First-principles data

compound & space group & system & theory & remark & result \\
\hline
CH$_{3}$CHCHC(CH$_{3}$)O/RuAl(110) with mixed Al/Ru termination & - & - & rev-vdW-DF2 & this method missed its lab check & adsorption energy (negative values indicate binding) -2.45 eV; formation energy relative to CH$_{4}$(g), H$_{2}$O(g) and H$_{2}$(g) 2.95 eV \\
B3 AlSb & - & substitutional molybdenum on the aluminum site, q = +1, S = 2/2, without phonon–carrier scattering, n$_{def}$ = 1×10²⁰ cm⁻³ & r²SCAN + T-matrix and Boltzmann transport & this method missed its lab check on dopants that give free carriers; leaves out scattering by the defect's spin or reorientation & lattice thermal conductivity κ$_{L}$ at 300 K in the mass-only approximation for defect scattering 39.9 W/(m·K) \\
a-InZnO (In:Zn = 1:1) & - & O atom (bonded to 2 In and 2 Zn; 3.14 Å from the defect) at an O vacancy with one H 2.2 Å away (charge -1; as H on metal; the missing O was bonded to 2 In and 1 Zn; the metals nearest to the vacant site are Zn at 1.7 Å, In at 1.7 Å, In at 1.9 Å, Zn at 3.1 Å and Zn at 3.5 Å) & HSE06 on r²SCAN geometries & such values missed their lab check; a learned potential made the glass; it may ionize in a larger cell; metals trap two of the electrons, and in HSE06 such forms are almost never as stable as charge +1 & ¹⁷O quadrupolar coupling constant C_Q -3.34 MHz \\
reaction ScCp3* → Sc(cyclo[CCHCHCHCH])Cp2* + H* on Al/Sc-terminated Al3Sc(111) precovered with 2.5 CH3CH(CH2)CH3 per nm² & - & simulation cell of 2.03 nm² in the surface plane & optB88-vdW//rev-vdW-DF2 & the same calculation in rev-vdW-DF2 missed its lab check on clean surfaces' barriers & E$_{TS}$ − E$_{IS}$, with the adsorbed reactant as initial state 0.45 eV; ΔE$_{a}$,app (covered − clean), with gas-phase reference states -0.83 eV \\
monoclinic HfO$_{2}$($\bar{1}$11), hydroxylated with 2.3 nm⁻² terminal OH, 2.3 nm⁻² bridging OH and 2.3 nm⁻² H$_{2}$O & - & reaction O-H* + ZnEt2 → O-ZnEt* + C2H6 (first ligand exchange), 1.31 nm² slab cell & transition-state theory on HSE06-D3(BJ)//r²SCAN+rVV10 & r2SCAN+rVV10 missed its lab check on barriers; other bonds change too & log10[k(100 °C)/s⁻¹], starting from the adsorbed state 6.6; log10[k(200 °C)/s⁻¹], starting from the adsorbed state 8.1; log10[k(300 °C)/s⁻¹], starting from the adsorbed state 9.1; log10[k(400 °C)/s⁻¹], starting from the adsorbed state 9.8 \\
hydrogen-terminated germanium (100)-(2×1) with one hydrogen atom at each end of every dimer & - & band of the antisymmetric deformation of CH3 bonded to N (mixed with the antisymmetric deformation of CH3 bonded to C; 2 modes per cell) at the reacting site after the step Ge-H* + Hf(NEtMe)4 → Ge-NEtMe* + HfH(NEtMe)3, lateral cell size 1.3 nm² & PBEsol & not checked against measurements; the product may have lower forms; rough, from few k-points & absolute IR intensity A per cell (E ∥ surface, both directions summed) 63 km/mol \\
gaseous Fe(CO)3(thf) & - & name: tricarbonyl(tetrahydrofuran)iron & binary-encounter-Bethe (BEB) theory on Hartree-Fock orbitals with an ωB97M-V threshold & not checked against measurements & electron-impact ionisation rate coefficient for Maxwellian electrons at kT = 2 eV 9.6e-16 m³/s; electron-impact ionisation rate coefficient for Maxwellian electrons at kT = 3 eV 4.7e-15 m³/s; electron-impact ionisation rate coefficient for Maxwellian electrons at kT = 5 eV 2.4e-14 m³/s; electron-impact ionisation rate coefficient for Maxwellian electrons at kT = 10 eV 1.2e-13 m³/s \\
the reaction CH3CNCH(CH2)CH2* → CH2CH(CH2)N* + CH3C* on Al-terminated NiAl(100) & - & - & optB88-vdW//rev-vdW-DF2 & not checked against measurements & reaction energy for separately adsorbed reactants and products -0.80 eV \\
β-N$_{4}$Si$_{3}$ & P6$_{3}$/m & substitutional hafnium on the silicon site neighboring a silicon-on-nitrogen antisite, charge state +3, at the N site coordinated by 3 Si at 1.73–1.74 Å & r²SCAN & such values missed their lab check; the frozen core may make Si's shifts 10 to 20% too large & average change in silicon 2p binding energy from its perfect-crystal value for 2 atoms 2.0 Å from the defect center (initial-state approximation) 0.68 eV; Si 2p XPS binding energy shift from the pristine host (initial-state approximation, one atom 2.7 Å away from the defect center) 2.31 eV; Si 2p XPS binding energy shift from the pristine host (initial-state approximation, one atom 3.0 Å away from the defect center) 1.64 eV \\
wurtzite AlN & P6$_{3}$mc & substitutional lithium on the aluminum site neighboring a missing nitrogen atom, charge -2, spin 1/2, about Cs symmetry, nucleus: N with 4 Al at 1.88 to 1.92 Å, 1.92 Å from the atom with the most spin, mean of 2 alike & r²SCAN on HSE06 geometries & - & C$_{Q}$(¹⁴N) 0.12 MHz; N↑ − N↓ in the atom's Voronoi cell 0.029 electrons \\
a-InGaO (In:Ga = 2:1) & - & Ga atom (bonded to 4 O; 3.97 Å from the defect) at an O vacancy holding one H (charge -1; as H on metal; the missing O was bonded to 4 In; nearest metals In at 2.0 Å, In at 2.2 Å, In at 2.4 Å, In at 2.6 Å and Ga at 3.4 Å) & LAK on r²SCAN geometries & such values missed their lab check; a learned potential made the glass; it may ionize in a larger cell; metals trap two of the electrons, and in HSE06 such forms are almost never as stable as charge +1; includes a lasting rearrangement of the glass & ⁷¹Ga quadrupolar coupling constant C_Q -26.6 MHz \\
O-substituted N dangling bond (two Si neighbours) near the Si$_{3}$N$_{4}$/Si(001) interface & - & within non-crystalline Si$_{3}$N$_{4}$, 0.4 Å from interface no. 1 & HSE06 & one site in one model & M$_{tot}$ (spin) for charge state 0 0.00 μB; shortest bond length of the O atom, to Si, charge state 0 1.611 Å; intrinsic atomic orbital (IAO) partial charge of O in charge state 0 -0.92 e \\